## bare Ir(111), surface Ir atom (bonded to 9 Ir, and to Cl of the adsorbate; level with the adsorbate-free surface's top heavy atom; one of 4 alike) beside reacted SiMeCl3 (split into CH3Cl2Si (on Ir) and Cl (on Ir)), coverage 0.98 per nm²
r²SCAN+rVV10 results
remark: other products may be lower
shortest bond length Ir-Ir: 2.63 Å
longest bond length Ir-Ir: 2.79 Å
bond length Ir-Cl (to the adsorbate): 2.50 Å